First-principles data

HfO₂ with the monoclinic P21/c structure, Ba acceptors on 3.12% of the cation sublattice, O-site vacancies (1.56%) providing charge compensation (εxx = εyy = -1% referred to the polar phase's (001) plane, this phase's own lowest-energy orientation, one SQS realization, Hf₃₁BaO₆₃) was studied in r2SCAN+rVV10 (remark: not checked against measurements), where its energy relative to the polar Pca21 film equals -21.8 meV per formula unit.
an isolated neutral V–Cu atom pair (lowest-energy state found, separate α and β spatial orbitals) was studied in scalar-relativistic r2SCAN, where its net number of unpaired spins (1.8 Å apart) equals 4 and its net number of unpaired spins (2 Å apart) equals 4.